Relaxed structures from a DFT study of gaseous MnCp(CO)2(NCMe); name: (acetonitrile)dicarbonyl(cyclopentadienyl)manganese

They can include metastable forms and fragments. An ion may have rearranged or come apart. Learned potentials proposed many of the starting structures.

The neutral form of MnCp(CO)2(NCMe) (9 C, 8 H, 1 Mn, 1 N and 2 O atoms, singlet), relaxed in ωB97X-D3(BJ):
21
pbc="F F F"
Mn 0.069 -0.215 -0.764
C 1.763 0.366 0.451
C 1.968 -0.942 -0.057
C 1.962 -0.848 -1.49
C 1.749 0.507 -1.842
C 1.62 1.27 -0.634
H 1.677 0.627 1.506
H 2.123 -1.846 0.53
H 2.105 -1.674 -2.186
H 1.7 0.902 -2.857
H 1.465 2.346 -0.564
C -1.038 0.667 -1.86
O -1.694 1.25 -2.607
C -0.65 -1.808 -1.149
O -1.05 -2.853 -1.428
C -2.579 0.449 2.886
C -1.729 0.229 1.716
N -1.07 0.059 0.793
H -3.241 1.309 2.712
H -3.192 -0.444 3.075
H -1.957 0.649 3.77

The cation of MnCp(CO)2(NCMe) (9 C, 8 H, 1 Mn, 1 N and 2 O atoms, charge +1, doublet), relaxed in ωB97X-D3(BJ):
21
pbc="F F F"
Mn 0.066 -0.127 -0.714
C 2.006 -0.993 -0.953
C 1.736 -0.06 -2.003
C 1.573 1.227 -1.4
C 1.713 1.079 0.004
C 1.981 -0.292 0.279
H 2.198 -2.059 -1.077
H 1.717 -0.279 -3.07
H 1.374 2.16 -1.927
H 1.611 1.873 0.743
H 2.121 -0.731 1.267
C -1.188 0.762 -1.806
O -1.917 1.307 -2.478
C -0.695 -1.744 -1.31
O -1.122 -2.724 -1.681
C -2.467 0.128 3.1
C -1.669 0.047 1.881
N -1.044 -0.019 0.923
H -2.126 -0.64 3.81
H -2.343 1.123 3.552
H -3.527 -0.038 2.859

The anion of MnCp(CO)2(NCMe) (9 C, 8 H, 1 Mn, 1 N and 2 O atoms, charge -1, doublet), relaxed in ωB97X-D3(BJ):
21
pbc="F F F"
Mn 0.105 -0.499 -0.975
C 2.001 -0.257 0.036
C 2.159 -1.252 -0.985
C 1.933 -0.631 -2.242
C 1.595 0.73 -2.012
C 1.653 0.969 -0.601
H 2.136 -0.417 1.106
H 2.422 -2.298 -0.823
H 1.946 -1.13 -3.212
H 1.348 1.468 -2.776
H 1.47 1.925 -0.11
C -1.414 0.337 -1.255
O -2.442 0.904 -1.372
C -0.808 -1.734 -0.125
O -1.441 -2.514 0.494
C -2.043 0.524 2.044
C -2.251 1.155 3.349
N -2.414 1.652 4.376
H -1.004 0.641 1.703
H -2.255 -0.553 2.096
H -2.694 0.979 1.285

The neutral form of Mn(CO)2(NCMe) (4 C, 3 H, 1 Mn, 1 N and 2 O atoms, quartet), relaxed in ωB97X-D3(BJ):
11
pbc="F F F"
Mn 1.061 0.369 -0.128
C 3.031 0.244 0.135
O 4.152 0.149 0.283
C 0.774 1.044 -1.929
O 0.564 1.478 -2.961
C -2.039 -0.643 0.608
C -0.598 -0.275 0.708
N 0.258 -0.172 1.578
H -2.161 -1.473 -0.091
H -2.439 -0.924 1.584
H -2.602 0.203 0.211

The cation of Mn(CO)2(NCMe) (4 C, 3 H, 1 Mn, 1 N and 2 O atoms, charge +1, quintet), relaxed in ωB97X-D3(BJ):
11
pbc="F F F"
Mn 1.24 0.19 -1.061
C 3.146 -0.554 -1.024
O 4.193 -0.965 -0.999
C 1.399 1.266 -2.794
O 1.482 1.859 -3.746
C -2.286 -0.357 1.922
C -1.186 -0.187 0.989
N -0.318 -0.053 0.253
H -2.426 -1.421 2.122
H -2.049 0.163 2.852
H -3.196 0.06 1.487

The anion of Mn(CO)2(NCMe) (4 C, 3 H, 1 Mn, 1 N and 2 O atoms, charge -1, triplet), relaxed in ωB97X-D3(BJ):
11
pbc="F F F"
Mn 0.938 0.233 -0.209
C 2.769 0.593 -0.397
O 3.86 0.874 -0.691
C 1.007 0.884 -1.934
O 1.193 1.314 -3.005
C -2.088 -0.697 0.96
C -0.632 -0.384 0.762
N 0.338 -0.503 1.53
H -2.415 -1.429 0.216
H -2.282 -1.091 1.966
H -2.687 0.205 0.803
